Computed values

According to LDA, MnCo2Sn in Fm-3m (+3% uniaxial strain along [110]) has a density of states within about 0.2 eV of the Fermi level of 0.365 states/eV per atom, a mean Fermi velocity of 4.891 10⁵ m/s, a spin polarisation near the Fermi level of 73.53 % and a largest spin moment on one atom of 3.094 μB. In the lab, unstrained MnCo2Sn (L2_1, Fm-3m) shows an ordered moment of 4 μB (for Mn). At the r²SCAN level, AgIn in #194 shows a density of states within about 0.2 eV of the Fermi level of 0.412 states/eV per atom, a mean Fermi velocity of 10.80 10⁵ m/s, a Drude plasma energy (mean over directions) of 8.191 eV, a Drude plasma energy (in the basal plane) of 8.465 eV, a Drude plasma energy (along c) of 7.613 eV and a resistivity times mean free path, ρλ (mean over directions) of 9.012 10⁻¹⁶ Ω m². At the LDA level, Zr8In in #139 (keeping the Ti8In lattice) shows a density of states within about 0.2 eV of the Fermi level of 0.841 states/eV per atom. At the MS-PBEl level, Nb2RuAg in P4/mmm (on the lattice of Nb2RuNi) shows a density of states within about 0.2 eV of the Fermi level of 0.719 states/eV per atom and a mean Fermi velocity of 5.378 10⁵ m/s. According to vdW-DF3-opt1, Ca2InGaN2 in #99 has a density of states within about 0.2 eV of the Fermi level of 0.140 states/eV per atom. According to r2SCAN-L, Zr2GeC in #160 has a density of states within about 0.2 eV of the Fermi level of 0.463 states/eV per atom and a mean Fermi velocity of 4.989 10⁵ m/s. According to HISS+SOC, LaAu2Zn2 in I4/mmm (+1.5% uniaxial strain along [001], other dimensions held) has a density of states within about 0.2 eV of the Fermi level of 0.467 states/eV per atom, an energy relative to the unstrained cell of 1.809 meV/atom and a uniaxial stress, positive in tension of 1.804 GPa. At the HISS level, Eu2GaAl in #160 shows a density of states within about 0.2 eV of the Fermi level of 0.359 states/eV per atom, a spin polarisation near the Fermi level of -14.80 % and a largest spin moment on one atom of 7.152 μB. According to LDA, BaAuSiGe2 in #107 has a density of states within about 0.2 eV of the Fermi level of 0.239 states/eV per atom. At the WC level, BaOs2O6 in #162 shows a density of states within about 0.2 eV of the Fermi level of 0.530 states/eV per atom. At the r²SCAN level, NbWSi in #69 (keeping the HfWSi lattice) shows a density of states within about 0.2 eV of the Fermi level of 0.775 states/eV per atom, a Drude plasma energy (mean over directions) of 4.108 eV and a resistivity times mean free path, ρλ (mean over directions) of 11.85 10⁻¹⁶ Ω m². According to MS2, gamma′-Pt3Al (-3.6% biaxial strain parallel to (001), zero out-of-plane strain) has a density of states within about 0.2 eV of the Fermi level of 0.577 states/eV per atom and a mean Fermi velocity of 4.051 10⁵ m/s.